DFT results

crystal, method, TS Rh···C distance (bond cleavage) [Å], C-H bond length in the transition state (forming bond) [Å], TS imaginary mode frequency with a frozen slab (absolute value) [cm^-1], net Bader charge of the adsorbate at the transition state [e], zero-point vibrational energy correction to the forward reaction barrier [eV]
the reaction Rh(CH3)(PF3)2* + H* → Rh(PF3)2* + CH4* on Rh(111), rev-vdW-DF2, 2.23, 1.52, 962, 0.00, -0.03